Computed values

compound & system & method & remark & result \\
\hline
metal–ferroelectric–metal stack (P4mm PbTiO$_{3}$ (001) film, CoAl (001) electrodes with Co termination, short-circuited) & 16 cation planes thick, ending in TiO2 below and PbO above, CsCl-type CoAl strained to fit the film, abrupt single-domain model, polarized toward the top interface, at the interface that the polarization points toward & r2SCAN+rVV10 & not checked against measurements & d$_{int}$ (last cation plane of the film to first plane of the electrode) 2.21 Å; corrugation of the electrode plane nearest the film 0.33 Å; Q$_{Bader}$/A of the electrode's nearer half -0.29 e/nm²; mean Bader charge on the outermost oxygen atoms of the film -1.19 e; largest outward offset of the film's O from its terminal cation layer -0.04 Å \\
ferroelectric Pca2_1 HfO$_{2}$(111) film sandwiched between Ru(0001) electrodes under short-circuit conditions & 6 cation planes thick, hcp Ru strained to fit the film, abrupt single-domain model, polarization counted from cubic fluorite, with 1 O added for each outermost cation at its top interface, polarized away from the top interface, at the interface that the polarization points away from & r2SCAN+rVV10 & not checked against measurements; the film reconstructed here & d$_{int}$ (last cation plane of the film to first plane of the electrode) 3.57 Å; corrugation of the electrode plane nearest the film 0.16 Å; Q$_{Bader}$/A of the electrode's nearer half 7.88 e/nm²; mean Bader charge on the outermost oxygen atoms of the film -1.06 e; largest outward offset of the film's O from its terminal cation layer 2.38 Å \\
a shorted capacitor of tetragonal (P42/nmc) HfO2 (100) between Rh(110) electrodes & 8 cation planes thick, clamped to the polar phase's lattice, pseudocubic indices, fourfold axis in the plane along the polar phase's long axis, fcc Rh strained to fit the film, abrupt single-domain model, at the wider of its two interfaces & r2SCAN+rVV10 & not checked against measurements; the film reconstructed here & d$_{int}$ (last cation plane of the film to first plane of the electrode) 2.74 Å; corrugation of the electrode plane nearest the film 0.30 Å; Q$_{Bader}$/A of the electrode's nearer half 0.23 e/nm²; mean Bader charge on the outermost oxygen atoms of the film -1.20 e; largest outward offset of the film's O from its terminal cation layer 1.06 Å \\
short-circuited Ru(0001)/wurtzite AlN(0001)/Ru(0001) capacitor & 8 cation planes thick, hcp Ru strained to fit the film, abrupt single-domain model, with 1 N added for each outermost cation at its top interface, polarized away from the top interface, at the interface that the polarization points toward & r2SCAN+rVV10 & not checked against measurements & d$_{int}$ (last cation plane of the film to first plane of the electrode) 2.49 Å; corrugation of the electrode plane nearest the film 0.05 Å; Q$_{Bader}$/A of the electrode's nearer half -5.49 e/nm²; mean Bader charge on the outermost nitrogen atoms of the film -2.38 e; largest outward offset of the film's N from its terminal cation layer -0.62 Å \\
a shorted capacitor of wurtzite AlN (0001) on Pt(111) and under Ti-ended TiN(111) & 8 cation planes thick, fcc Pt and rock-salt TiN strained to fit the film, abrupt single-domain model, polarized away from the top interface, at the interface that the polarization points away from & r2SCAN+rVV10 & not checked against measurements & d$_{int}$ (last cation plane of the film to first plane of the electrode) 2.62 Å; corrugation of the electrode plane nearest the film 0.00 Å; Q$_{Bader}$/A of the electrode's nearer half 5.47 e/nm²; mean Bader charge on the outermost nitrogen atoms of the film -2.26 e; largest outward offset of the film's N from its terminal cation layer 0.59 Å \\
a shorted capacitor of wurtzite ZnO (0001) between Ti-ended TiC(111) electrodes & 8 cation planes thick, rock-salt TiC strained to fit the film, single domain, at the interface that the polarization points away from & r2SCAN+rVV10 & not checked against measurements; the electrode is strained by up to 5.7%; an interface reacted & d$_{int}$ (last cation plane of the film to first plane of the electrode) 2.68 Å; corrugation of the electrode plane nearest the film 0.00 Å; Q$_{Bader}$/A of the electrode's nearer half 5.23 e/nm²; mean Bader charge on the outermost oxygen atoms of the film -1.31 e; largest outward offset of the film's O from its terminal cation layer 0.73 Å \\
capacitor stack at 0 V (film: wurtzite Zn$_{0.67}$Mg$_{0.33}$O (0001), both electrodes: N-terminated MoN (0001)) & 8 cation planes thick, ordered alloy with zigzag chains of the rarer cation, NiAs-type MoN strained to fit the film, abrupt single-domain model, at the interface that the polarization points toward & r2SCAN+rVV10 & not checked against measurements; an electrode reconstructed & d$_{int}$ (last cation plane of the film to first plane of the electrode) 1.91 Å; corrugation of the electrode plane nearest the film 0.04 Å; Q$_{Bader}$/A of the electrode's nearer half -4.39 e/nm²; mean Bader charge on the outermost oxygen atoms of the film -1.36 e; largest outward offset of the film's O from its terminal cation layer -0.63 Å \\
tetragonal P4mm PbTiO$_{3}$ (001) grown on a SrO-terminated SrRuO$_{3}$(001) bottom electrode and capped with a Pt(001) top electrode, in short circuit & 17 cation planes thick, ending in TiO2, cubic perovskite SrRuO3 and fcc Pt strained to fit the film, abrupt single-domain model, polarized away from the top interface, at the interface that the polarization points toward & r2SCAN+rVV10 & not checked against measurements & d$_{int}$ (last cation plane of the film to first plane of the electrode) 1.94 Å; corrugation of the electrode plane nearest the film 0.28 Å; Q$_{Bader}$/A of the electrode's nearer half -0.13 e/nm²; mean Bader charge on the outermost oxygen atoms of the film -1.29 e; largest outward offset of the film's O from its terminal cation layer -0.19 Å \\
a shorted capacitor of tetragonal (P4mm) PbZr0.5Ti0.5O3 (001) between Au(001) electrodes & 16 cation planes thick, ending in (Zr,Ti)O2 below and PbO above, ordered alloy, fcc Au strained to fit the film, abrupt single-domain model, polarized away from the top interface, at the interface that the polarization points away from & r2SCAN+rVV10 & not checked against measurements & d$_{int}$ (last cation plane of the film to first plane of the electrode) 2.66 Å; corrugation of the electrode plane nearest the film 0.28 Å; Q$_{Bader}$/A of the electrode's nearer half 0.86 e/nm²; mean Bader charge on the outermost oxygen atoms of the film -1.14 e; largest outward offset of the film's O from its terminal cation layer 0.46 Å \\
short-circuited Ir/o-Hf$_{0.5}$Zr$_{0.5}$O$_{2}$/Ir heterostructure (polar Pca2_1 phase, all layers (111)-oriented) & 10-cation-plane ordered-alloy film, fcc Ir electrodes strained to the film's in-plane lattice, abrupt monodomain model, P referenced to cubic fluorite, interface at the head of P & r2SCAN+rVV10 & not checked against measurements & d$_{int}$ (last cation plane of the film to first plane of the electrode) 2.77 Å; corrugation of the electrode plane nearest the film 0.18 Å; Q$_{Bader}$/A of the electrode's nearer half -1.34 e/nm²; mean Bader charge on the outermost oxygen atoms of the film -1.24 e; largest outward offset of the film's O from its terminal cation layer 0.78 Å \\
a shorted capacitor of wurtzite Al0.67Sc0.33N (0001) between Ti-ended TiN(111) electrodes & 8 cation planes thick, ordered alloy with zigzag chains of the rarer cation, rock-salt TiN strained to fit the film, abrupt single-domain model, with Sc in place of all the outermost cations at its top interface, polarized toward the top interface, at the interface that the polarization points away from & r2SCAN+rVV10 & not checked against measurements; the electrode is strained by up to 5.6% & d$_{int}$ (last cation plane of the film to first plane of the electrode) 2.46 Å; corrugation of the electrode plane nearest the film 0.08 Å; Q$_{Bader}$/A of the electrode's nearer half 5.89 e/nm²; mean Bader charge on the outermost nitrogen atoms of the film -2.18 e; largest outward offset of the film's N from its terminal cation layer 0.85 Å \\
ferroelectric t-PbZr$_{0.5}$Ti$_{0.5}$O$_{3}$(001) (P4mm) between (001)-oriented rhodium plates with no voltage across them & 16 cation planes thick, ending in (Zr,Ti)O2 below and PbO above, ordered alloy, fcc Rh strained to fit the film, single domain, polarized toward the top interface, at the interface that the polarization points away from & r2SCAN+rVV10 & not checked against measurements; the electrode is strained by up to 6.0% & d$_{int}$ (last cation plane of the film to first plane of the electrode) 2.43 Å; corrugation of the electrode plane nearest the film 0.41 Å; Q$_{Bader}$/A of the electrode's nearer half 1.89 e/nm²; mean Bader charge on the outermost oxygen atoms of the film -1.16 e; largest outward offset of the film's O from its terminal cation layer 0.33 Å \\
short-circuited SrVO$_{3}$(001)/wurtzite GaN(0001)/SrVO$_{3}$(001) capacitor with VO$_{2}$-terminated electrodes & 8 cation planes thick, cubic perovskite SrVO3 strained to fit the film, abrupt single-domain model, at the interface that the polarization points toward & r2SCAN+rVV10 & not checked against measurements; an electrode reconstructed & d$_{int}$ (last cation plane of the film to first plane of the electrode) 2.13 Å; corrugation of the electrode plane nearest the film 0.47 Å; Q$_{Bader}$/A of the electrode's nearer half -3.10 e/nm²; mean Bader charge on the outermost nitrogen atoms of the film -1.60 e; largest outward offset of the film's N from its terminal cation layer -0.54 Å \\
short-circuited Mo(110)/wurtzite Al$_{0.67}$Sc$_{0.33}$N(0001)/Mo(110) capacitor & 8 cation planes thick, ordered alloy with zigzag chains of the rarer cation, bcc Mo strained to fit the film, single domain, with Y in place of all the outermost cations at its top interface, polarized toward the top interface, at the interface that the polarization points toward & r2SCAN+rVV10 & not checked against measurements; an interface reacted & d$_{int}$ (last cation plane of the film to first plane of the electrode) 2.96 Å; corrugation of the electrode plane nearest the film 0.22 Å; Q$_{Bader}$/A of the electrode's nearer half -1.85 e/nm²; mean Bader charge on the outermost nitrogen atoms of the film -1.82 e; largest outward offset of the film's N from its terminal cation layer 1.61 Å \\
ferroelectric Pca2_1 Hf$_{0.5}$Zr$_{0.5}$O$_{2}$(111) film sandwiched between Ru(0001) electrodes under short-circuit conditions & 6 cation planes thick, ordered alloy, hcp Ru strained to fit the film, single domain, polarization counted from cubic fluorite, with Ga in place of all the outermost cations and 1/2 O removed for each outermost cation at its top interface, polarized toward the top interface, at the interface that the polarization points away from & r2SCAN+rVV10 & not checked against measurements; an interface reacted & d$_{int}$ (last cation plane of the film to first plane of the electrode) 2.91 Å; corrugation of the electrode plane nearest the film 0.17 Å; Q$_{Bader}$/A of the electrode's nearer half 1.51 e/nm²; mean Bader charge on the outermost oxygen atoms of the film -1.24 e; largest outward offset of the film's O from its terminal cation layer 1.00 Å \\
ferroelectric Pca2_1 ZrO$_{2}$(001) film sandwiched between W(110) electrodes under short-circuit conditions & 8 cation planes thick, bcc W strained to fit the film, abrupt single-domain model, polarization counted from cubic fluorite, with 1/2 H added for each outermost cation at its top interface, polarized toward the top interface, at the interface that the polarization points toward & r2SCAN+rVV10 & not checked against measurements & d$_{int}$ (last cation plane of the film to first plane of the electrode) 2.62 Å; corrugation of the electrode plane nearest the film 0.32 Å; Q$_{Bader}$/A of the electrode's nearer half 1.51 e/nm²; mean Bader charge on the outermost hydrogen atoms of the film -0.51 e; mean Bader charge on the outermost oxygen atoms of the film -1.27 e; largest outward offset of the film's H from its terminal cation layer 1.39 Å \\
a shorted capacitor of wurtzite Al0.67Sc0.33N (0001) between Ru(0001) electrodes & 8 cation planes thick, ordered alloy with zigzag chains of the rarer cation, hcp Ru strained to fit the film, abrupt single-domain model, with 1 N added for each outermost cation at its top interface, polarized away from the top interface, at the interface that the polarization points toward & r2SCAN+rVV10 & not checked against measurements & d$_{int}$ (last cation plane of the film to first plane of the electrode) 2.52 Å; corrugation of the electrode plane nearest the film 0.26 Å; Q$_{Bader}$/A of the electrode's nearer half -4.07 e/nm²; mean Bader charge on the outermost nitrogen atoms of the film -2.19 e; largest outward offset of the film's N from its terminal cation layer -0.37 Å \\
a shorted capacitor of monoclinic (P21/c) HfO2 (001) between RuAl(110) electrodes & 8 cation planes thick, clamped to the polar phase's lattice, twofold axis a along the polar phase's long axis, CsCl-type RuAl strained to fit the film, abrupt single-domain model, at the narrower of its two interfaces & r2SCAN+rVV10 & not checked against measurements & d$_{int}$ (last cation plane of the film to first plane of the electrode) 2.65 Å; corrugation of the electrode plane nearest the film 0.43 Å; Q$_{Bader}$/A of the electrode's nearer half 1.75 e/nm²; mean Bader charge on the outermost oxygen atoms of the film -1.36 e; largest outward offset of the film's O from its terminal cation layer 1.28 Å \\
a shorted capacitor of tetragonal (P4mm) PbTiO3 (001) on SrO-ended SrRuO3(001) and under Al(001) & 17 cation planes thick, ending in TiO2, cubic perovskite SrRuO3 and fcc Al strained to fit the film, abrupt single-domain model, polarized away from the top interface, reached by spontaneous reversal from the opposite polarity, at the interface that the polarization points away from & r2SCAN+rVV10 & not checked against measurements; an electrode reconstructed; the film reconstructed here & d$_{int}$ (last cation plane of the film to first plane of the electrode) 2.28 Å; corrugation of the electrode plane nearest the film 0.00 Å; Q$_{Bader}$/A of the electrode's nearer half 7.02 e/nm²; mean Bader charge on the outermost oxygen atoms of the film -1.43 e; largest outward offset of the film's O from its terminal cation layer 0.44 Å \\
shorted capacitor of polar (Pca21) Hf0.5Zr0.5O2 (001) on Ti-ended TiN(111) and under Ir(111) & 8 cation planes thick, ordered alloy, rock-salt TiN and fcc Ir strained to fit the film, abrupt single-domain model, polarization counted from cubic fluorite, polarized away from the top interface, at the interface that the polarization points away from & r2SCAN+rVV10 & not checked against measurements; the top electrode is strained by up to 6.9%; the film became distorted at an interface & d$_{int}$ (last cation plane of the film to first plane of the electrode) 3.06 Å; corrugation of the electrode plane nearest the film 0.08 Å; Q$_{Bader}$/A of the electrode's nearer half 0.69 e/nm²; mean Bader charge on the outermost oxygen atoms of the film -1.15 e; largest outward offset of the film's O from its terminal cation layer 1.10 Å \\
capacitor stack at 0 V (film: wurtzite Al$_{0.86}$Sc$_{0.14}$N (0001), both electrodes: N-terminated MoN (0001)) & 8 cation planes thick, ordered alloy with zigzag chains of the rarer cation, NiAs-type MoN strained to fit the film, abrupt single-domain model, at the interface that the polarization points toward & r2SCAN+rVV10 & not checked against measurements; an electrode reconstructed & d$_{int}$ (last cation plane of the film to first plane of the electrode) 1.83 Å; corrugation of the electrode plane nearest the film 0.11 Å; Q$_{Bader}$/A of the electrode's nearer half -7.01 e/nm²; mean Bader charge on the outermost nitrogen atoms of the film -2.27 e; largest outward offset of the film's N from its terminal cation layer -0.54 Å \\